Crystal; Space group; System; Theory; Result
Zn4AuCu; P4/mmm; -; r²SCAN; "density of states within about 0.2 eV of the Fermi level 0.222 states/eV per atom; Drude plasma energy (mean over directions) 8.027 eV; Drude plasma energy (in the basal plane) 8.672 eV; Drude plasma energy (along c) 6.547 eV; resistivity times mean free path, ρλ (mean over directions) 10.45 10⁻¹⁶ Ω m²; resistivity times mean free path, ρλ (in the basal plane) 9.074 10⁻¹⁶ Ω m²"
Cu2SrSiAs; No. 107; -; SG4; density of states within about 0.2 eV of the Fermi level 0.237 states/eV per atom
NiRuHf2; No. 123; -; MS-PBEl; "density of states within about 0.2 eV of the Fermi level 0.692 states/eV per atom; mean Fermi velocity 4.119 10⁵ m/s"
Au3Sc4; No. 166; -; HSE; density of states within about 0.2 eV of the Fermi level 0.709 states/eV per atom
Ti3NbSi2; Cmmm; -; DFT-LDA; density of states within about 0.2 eV of the Fermi level 0.806 states/eV per atom
PtRu4Hf; No. 216; -; HSE; density of states within about 0.2 eV of the Fermi level 0.901 states/eV per atom
Sn2Ni3Au2; No. 166; -; HISS+SOC; density of states within about 0.2 eV of the Fermi level 0.303 states/eV per atom
V5Ge; No. 65; on the lattice of V5Sn; r²SCAN+SOC; density of states within about 0.2 eV of the Fermi level 0.888 states/eV per atom
Na2MgSbH; P4/mmm; -; vdW-DF2; density of states within about 0.2 eV of the Fermi level 0.171 states/eV per atom
Al2ZnV; No. 119; -; r²SCAN; "density of states within about 0.2 eV of the Fermi level 0.510 states/eV per atom; mean Fermi velocity 3.633 10⁵ m/s"
WRu3Al2; P4/mmm; +1% biaxial strain in the (100) plane; vdW-DF3-opt1; density of states within about 0.2 eV of the Fermi level 0.547 states/eV per atom
Nb2CSb MAX phase; P63/mmc; -; HSE; density of states within about 0.2 eV of the Fermi level 0.421 states/eV per atom
Au3AgZn4; R-3m; +2.25% shear strain between [0001] and [11-20]; r²SCAN; "density of states within about 0.2 eV of the Fermi level 0.228 states/eV per atom; energy relative to the unstrained cell 0.354 meV/atom; shear stress 0.373 GPa"
Sc2N; No. 141; -; r²SCAN+D3(BJ)-ATM; density of states within about 0.2 eV of the Fermi level 0.926 states/eV per atom
PdSi; No. 129; -; AM05; "density of states within about 0.2 eV of the Fermi level 0.257 states/eV per atom; mean Fermi velocity 7.137 10⁵ m/s"
MoCu3As2; No. 115; -; DFT-LDA; density of states within about 0.2 eV of the Fermi level 0.321 states/eV per atom
TiCoGe; P-62m; -3.6% uniaxial strain along [11-20], other dimensions held; DFT-LDA; "density of states within about 0.2 eV of the Fermi level 0.828 states/eV per atom; largest spin moment on one atom 0.001 μB"
PdHf; No. 63; -; HSE; "density of states within about 0.2 eV of the Fermi level 0.455 states/eV per atom; mean Fermi velocity 3.999 10⁵ m/s"
ZnCuBa2Ge2; No. 187; -; r²SCAN; "density of states within about 0.2 eV of the Fermi level 0.475 states/eV per atom; Drude plasma energy (mean over directions) 3.137 eV; Drude plasma energy (in the basal plane) 3.830 eV; resistivity times mean free path, ρλ (mean over directions) 30.81 10⁻¹⁶ Ω m²; resistivity times mean free path, ρλ (in the basal plane) 20.89 10⁻¹⁶ Ω m²"
Sn2AgPd2; No. 164; -; r²SCAN; density of states within about 0.2 eV of the Fermi level 0.289 states/eV per atom
La2RuCuZn4; Amm2; -; GGA-PBEsol; "density of states within about 0.2 eV of the Fermi level 0.548 states/eV per atom; shear modulus (Hill average) 25.41 GPa; Young's modulus (Hill average) 68.79 GPa; Poisson's ratio (Hill average) 0.354; longitudinal speed of sound in a polycrystal 3.787 km/s; transverse speed of sound in a polycrystal 1.801 km/s"
AlGa3N3As; No. 156; -; WC; density of states within about 0.2 eV of the Fermi level 0.150 states/eV per atom
Ti3VC2Ga2; No. 156; -; r²SCAN; density of states within about 0.2 eV of the Fermi level 0.420 states/eV per atom
Fe7Ni; R-3m; -; GGA-PBEsol; "density of states within about 0.2 eV of the Fermi level 1.223 states/eV per atom; spin polarisation near the Fermi level -13.39 %; shear modulus (Hill average) 90.90 GPa; Young's modulus (Hill average) 233.2 GPa; elastic constant C11 316.1 GPa; elastic constant C12 118.8 GPa"